| formula | system | method | remark | result |
|---|---|---|---|---|
| In-Ga-Zn oxide (amorphous, 2:2:1 metal atomic ratio) | In atom (bonded to 5 O at 2.06 to 2.18 Å), defect-free, quenched sample 1 | DFT-r2SCAN | such values missed their lab check, which had only other elements; a learned potential made the glass | quadrupole coupling C_Q of ¹¹⁵In 161 MHz; field-gradient asymmetry η 0.33 |
| amorphous In-Ga-Zn oxide (In:Ga:Zn = 10:1:1) | In atom (bonded to 5 O; 3.88 Å from the defect) at interstitial H (charge -1; as H on metal; nearest metals In at 1.9 Å, In at 2.3 Å, In at 2.9 Å, Ga at 3.1 Å and Ga at 3.4 Å) | HSE06 on r2SCAN geometries | such values missed their lab check, which had only other elements; a learned potential made the glass; usually not the lowest form at this charge | quadrupole coupling C_Q of ¹¹⁵In -293 MHz |
| In2O3 with an amorphous structure | In atom (bonded to 5 O; 2.82 Å from the defect) at interstitial H (charge -1; as a hydroxyl; nearest metals In at 2.6 Å, In at 2.7 Å, In at 2.8 Å, In at 2.9 Å and In at 3.0 Å) | HSE06 on r2SCAN geometries | such values missed their lab check, which had only other elements; a learned potential made the glass; metals trap two of the electrons, and in HSE06 such forms are almost never as stable as charge +1; includes a lasting rearrangement of the glass | quadrupole coupling C_Q of ¹¹⁵In 220 MHz |
| In-Ga-Zn oxide (amorphous, 4:1:1 metal atomic ratio) | In atom (with a share of the trapped electrons; neighbours O at 2.09, 2.18, 2.25 and 2.35 Å; nearest metal In at 2.94 Å; 1.82 Å from the defect) at an O vacancy (charge 0; the missing O was bonded to 2 In and 1 Ga; nearest metals In at 1.6 Å, In at 1.8 Å, Ga at 2.8 Å, In at 3.2 Å and In at 3.9 Å) | LAK on r2SCAN geometries | such values missed their lab check, which had only other elements; a learned potential made the glass; includes a lasting rearrangement of the glass | quadrupole coupling C_Q of ¹¹⁵In -296 MHz; field-gradient asymmetry η 0.22 |